Computed values

According to HSE06 ΔSCF, a Si atom (bonded to 1 H at 1.60 Å and 3 Si at 2.33 to 2.34 Å; bonded to the added H; 8.1 Å into the Si from the interface) at interstitial H (charge +1; 7.3 Å into the Si from the interface) in a stack of model structure 2 for the SiO2-on-Si(001) system (remark: atoms' shifts narrowly missed their lab check; one small model of the interface; the frozen core made Si's shifts 12% too large in test molecules) has a change in the same atom's Si 2p binding energy on introducing the defect of 1.15 eV.
At the r2SCAN ΔSCF level, an interstitial aluminum atom (Al_i) in silicon-I (charge +1, atom: Si with 4 Si at 2.36 to 2.42 Å and 1 Al at 2.48 Å, 2.5 Å from the defect) (remark: such values missed their lab check; one k-point can split like atoms by about 0.3 eV; the frozen core may make Si's shifts 10 to 20% too large) shows a ΔBE(Si 2p) vs. defect-free bulk of 0.67 eV, an initial-state contribution to the Si 2p core-level shift relative to the perfect crystal of 0.78 eV and a final-state contribution to the Si 2p core-level shift relative to the perfect crystal of -0.11 eV.
According to r2SCAN ΔSCF on HSE06 geometries, a Si atom (bonded to 3 O at 1.62 to 1.65 Å and 1 C at 1.84 Å; 0.6 Å into the amorphous SiO2 from the interface) in a stack of SiO2 on (11-20) 4H-SiC (remark: atoms' shifts narrowly missed their lab check; one small model of the interface; the frozen core made Si's shifts 12% too large in test molecules; includes this model's interface dipole) has a ΔBE(Si 2p) vs. the 4H-SiC interior mean of 1.75 eV.